crystal  symmetry  system  theory  result
zinc-blende HgSe  F-43m  +2.4% biaxial strain in the (001) plane, other dimensions held  PET-OMat-S (machine-learned potential)  energy relative to the unstrained cell 8.898 meV/atom; mean in-plane stress, positive in tension 1.849 GPa
γ-TiCu  -  uniaxial strain ε = +1.6% along [100]  SevenNet-l3i5 (machine-learned potential)  energy relative to the unstrained cell 0.658 meV/atom; uniaxial stress, positive in tension 0.923 GPa
O4 Rb2 W1  C2/m  +2.25% isotropic strain within the (001) plane  GGA-PBEsol  energy relative to the unstrained cell 2.889 meV/atom; mean in-plane stress, positive in tension 1.124 GPa
rhombohedral CsGeBr3  R3m  +1% biaxial strain in the (0001) plane  GGA-PBE  energy relative to the unstrained cell 0.321 meV/atom; mean in-plane stress, positive in tension 0.142 GPa
NaInSe2  R-3m  +2.4% uniaxial strain along [1-100], other dimensions held  revPBE+D3(BJ)  energy relative to the unstrained cell 3.885 meV/atom; uniaxial stress, positive in tension 2.119 GPa
ordered Ta0.5Nb0.5P  Imm2  uniaxial strain ε = +3% along [010]  GGA-PBEsol  energy relative to the unstrained cell 10.41 meV/atom; uniaxial stress, positive in tension 7.108 GPa
Se1 Zn1  -  -1.5% isotropic strain within the (110) plane  PET-OMAD-S (machine-learned potential)  energy relative to the unstrained cell 3.715 meV/atom; mean in-plane stress, positive in tension -1.789 GPa
L10 NiFe  P4/mmm  +1.5% strain along [100], no Poisson relaxation  SevenNet-0 (machine-learned potential)  energy relative to the unstrained cell 1.878 meV/atom; uniaxial stress, positive in tension 3.477 GPa
ordered Hf0.75Zr0.25O2  P1  sheared by +0.75% between the [010] and [001] axes  SevenNet-0 (machine-learned potential)  energy relative to the unstrained cell 0.176 meV/atom; shear stress 0.640 GPa
C4 Ta3 Ti1  Pmmm  uniaxial strain ε = +3% along [010]  PET-MAD-S 1.6 (machine-learned potential)  energy relative to the unstrained cell 15.60 meV/atom; uniaxial stress, positive in tension 14.80 GPa
Ga1 O3 Sc1  P63/mmc  -2.4% isotropic strain within the (11-20) plane  r²SCAN  energy relative to the unstrained cell 11.98 meV/atom; mean in-plane stress, positive in tension -7.213 GPa
ordered CdSe0.75S0.25  Pm-3m  +2% isotropic strain within the (001) plane  GGA-PBEsol  energy relative to the unstrained cell 6.696 meV/atom; mean in-plane stress, positive in tension 2.508 GPa
Ag1 Cu2 Ni1  R3m  +2% strain along [0001], no Poisson relaxation  MACE-MPA-0 (machine-learned potential)  energy relative to the unstrained cell 3.191 meV/atom; uniaxial stress, positive in tension 3.710 GPa
Al1 N1  -  -1.5% isotropic strain within the (0001) plane  revPBE+D3(BJ)  energy relative to the unstrained cell 7.014 meV/atom; mean in-plane stress, positive in tension -7.359 GPa
Bi1 Sb1 Se1 Te2  R3m  +1.5% isotropic strain within the (0001) plane  PBE+D3(BJ)  energy relative to the unstrained cell 2.900 meV/atom; mean in-plane stress, positive in tension 1.025 GPa
beta-Ca3Al2N4  -  uniaxial strain ε = -1% along [001]  PET-OMat-S (machine-learned potential)  energy relative to the unstrained cell 0.621 meV/atom; uniaxial stress, positive in tension -1.452 GPa
Ge1 Sb2 Se4  -  two-dimensional (2D) nanosheet, strained -1.6% along both in-plane axes  rev-vdW-DF2  energy relative to the unstrained cell 4.060 meV/atom; mean in-plane stress, positive in tension -2.053 N/m
orthorhombic GeSe  -  -1.6% isotropic strain within the (100) plane  LDA  energy relative to the unstrained cell 4.486 meV/atom; mean in-plane stress, positive in tension -1.884 GPa
ordered MoS0.25Te1.75  P3m1  +1.2% isotropic strain within the (0001) plane  rev-vdW-DF2  energy relative to the unstrained cell 3.260 meV/atom; mean in-plane stress, positive in tension 1.856 GPa
matlockite (PbFCl)  P4/nmm  -3% biaxial strain in the (100) plane  r²SCAN  energy relative to the unstrained cell 9.287 meV/atom; mean in-plane stress, positive in tension -2.529 GPa
NaZnP  P4/nmm  +3% uniaxial strain along [001], other dimensions held  GGA-PBEsol  energy relative to the unstrained cell 3.155 meV/atom; uniaxial stress, positive in tension 2.000 GPa
Al1 Ti1  P-6m2  +1% isotropic strain within the (0001) plane  EAM (force field)  energy relative to the unstrained cell 1.959 meV/atom; mean in-plane stress, positive in tension 1.853 GPa
spinel Lu2CdSe4  -  biaxially strained by +1.5% in the (110) plane, cell otherwise fixed  PET-OMat-S (machine-learned potential)  energy relative to the unstrained cell 4.754 meV/atom; mean in-plane stress, positive in tension 1.746 GPa
MoO3  -  sheet, -1.5% biaxial strain in its plane  PET-OMAD-S (machine-learned potential)  energy relative to the unstrained cell 4.080 meV/atom; mean in-plane stress, positive in tension -2.582 N/m
Sb2Se3  -  sheet, +1% uniaxial strain along a shortest lattice vector  PET-MAD-S 1.6+D3(BJ) (machine-learned potential)  energy relative to the unstrained cell 0.472 meV/atom; uniaxial stress, positive in tension 0.411 N/m
S2 W1  -  two-dimensional (2D) nanosheet, +0.75% in-plane uniaxial strain perpendicular to the shortest lattice vector  MACE-MPA-0 (machine-learned potential)  energy relative to the unstrained cell 0.400 meV/atom; uniaxial stress, positive in tension 0.539 N/m
SnS2  Fd-3m  +1.6% uniaxial strain along [111]  PET-OMat-S+D3(BJ) (machine-learned potential)  energy relative to the unstrained cell 1.567 meV/atom; uniaxial stress, positive in tension 1.421 GPa
Hf1 N6 Ti2 Zr3  Amm2  -3% isotropic strain within the (001) plane  r²SCAN  energy relative to the unstrained cell 45.09 meV/atom; mean in-plane stress, positive in tension -22.58 GPa
akimotoite (MgSiO3)  R-3  biaxially strained by +3% in the (0001) plane, cell otherwise fixed  PET-OMat-S (machine-learned potential)  energy relative to the unstrained cell 26.59 meV/atom; mean in-plane stress, positive in tension 14.69 GPa
Lu2CdS4 thiospinel  -  -0.8% isotropic strain within the (001) plane  GGA-PBE  energy relative to the unstrained cell 0.834 meV/atom; mean in-plane stress, positive in tension -0.615 GPa
ordered Ge0.5Sn0.5O2  Cmmm  +3% strain along [010], no Poisson relaxation  LDA  energy relative to the unstrained cell 12.08 meV/atom; uniaxial stress, positive in tension 11.92 GPa
Al3 As5 Ga3 Sb1  P3m1  -3% isotropic strain within the (10-10) plane  SevenNet-l3i5 (machine-learned potential)  energy relative to the unstrained cell 15.28 meV/atom; mean in-plane stress, positive in tension -3.323 GPa